DFT results

Task: estimate the r2SCAN+rVV10 result for Ti(0001) on a TiO2(101) (anatase type) substrate.
Answer: interfacial distance 1.06 Å